{"formula": "LiTiVO4", "sg": "Imma", "xc": "HSE06", "calculated electronic band gap [eV]": 2.1}
{"formula": "Na2Be(CO3)2", "sg": "C2", "xc": "PBE0", "calculated electronic band gap [eV]": 7.0}
{"formula": "RbLiLu2S4", "sg": "R-3m", "xc": "r2SCAN+rVV10", "calculated electronic band gap [eV]": 2.5}
{"formula": "La3Ni2Pd2Zn4", "sg": "Immm", "xc": "r2SCAN", "calculated electronic band gap [eV]": 0.0}
{"formula": "Cs3Cl2", "sg": "R-3m", "xc": "optB86b-vdW", "calculated electronic band gap [eV]": 0.0}
{"formula": "Sr2Bi2O3Se2", "sg": "C2", "xc": "HSE06", "calculated electronic band gap [eV]": 2.2}
{"formula": "Sr2C6(CO3)Cl2", "sg": "Amm2", "xc": "r2SCAN+rVV10", "calculated electronic band gap [eV]": 0.0}
{"formula": "caesium magnesium bromide", "sg": "P63/mmc", "xc": "HSE06", "calculated electronic band gap [eV]": 5.5}